We ran r2SCAN meta-GGA on amorphous Mo51Y20Zr17Al12 (remark: a learned potential made the glass; this method failed its lab check) and found that its thermal conductivity κ at 100 K is 1.92 W/mK, its thermal conductivity κ at 150 K is 2.73 W/mK, its thermal conductivity κ at 200 K is 3.51 W/mK, its thermal conductivity κ at 250 K is 4.28 W/mK, its thermal conductivity κ at 400 K is 6.60 W/mK and its thermal conductivity κ at 500 K is 8.16 W/mK.
We ran r2SCAN meta-GGA on Nb42.5Ni57.5 metallic glass (remark: a learned potential made the glass; this method failed its lab check) and found that its thermal conductivity κ at 100 K is 2.25 W/mK, its thermal conductivity κ at 150 K is 3.19 W/mK, its thermal conductivity κ at 200 K is 4.06 W/mK, its thermal conductivity κ at 250 K is 4.91 W/mK, its thermal conductivity κ at 400 K is 7.47 W/mK and its thermal conductivity κ at 500 K is 9.19 W/mK.
We ran r2SCAN meta-GGA on amorphous Zr61Si39 (remark: a learned potential made the glass; this method failed its lab check) and found that its thermal conductivity κ at 600 K is 7.40 W/mK.
When B38W62 metallic glass is calculated with r2SCAN meta-GGA (remark: a learned potential made the glass; this method failed its lab check), the thermal conductivity κ at 100 K is 1.85 W/mK, the thermal conductivity κ at 150 K is 2.62 W/mK, the thermal conductivity κ at 200 K is 3.37 W/mK, the thermal conductivity κ at 250 K is 4.12 W/mK, the thermal conductivity κ at 400 K is 6.46 W/mK and the thermal conductivity κ at 500 K is 8.07 W/mK.
When Ni34P17Ti24Zr25 metallic glass is calculated with r2SCAN meta-GGA (remark: a learned potential made the glass; this method failed its lab check), the thermal conductivity κ at 600 K is 7.76 W/mK.
We ran r2SCAN meta-GGA on Ca27Cu9Hf23Zr41 metallic glass (remark: a learned potential made the glass; the alloy has partly unmixed; this method failed its lab check) and found that its thermal conductivity κ at 100 K is 1.53 W/mK, its thermal conductivity κ at 150 K is 2.16 W/mK, its thermal conductivity κ at 200 K is 2.76 W/mK, its thermal conductivity κ at 250 K is 3.37 W/mK, its thermal conductivity κ at 400 K is 5.22 W/mK and its thermal conductivity κ at 500 K is 6.50 W/mK.
When Ni21Ta48Ti31 metallic glass is calculated with r2SCAN meta-GGA (remark: a learned potential made the glass; this method failed its lab check), the thermal conductivity κ at 100 K is 1.97 W/mK, the thermal conductivity κ at 150 K is 2.80 W/mK, the thermal conductivity κ at 200 K is 3.61 W/mK, the thermal conductivity κ at 250 K is 4.41 W/mK, the thermal conductivity κ at 400 K is 6.84 W/mK and the thermal conductivity κ at 500 K is 8.48 W/mK.
When amorphous Cu71Zr29 is calculated with r2SCAN meta-GGA (remark: a learned potential made the glass; this method failed its lab check), the thermal conductivity κ at 100 K is 2.15 W/mK, the thermal conductivity κ at 150 K is 3.01 W/mK, the thermal conductivity κ at 200 K is 3.82 W/mK, the thermal conductivity κ at 250 K is 4.60 W/mK, the thermal conductivity κ at 400 K is 6.91 W/mK and the thermal conductivity κ at 500 K is 8.44 W/mK.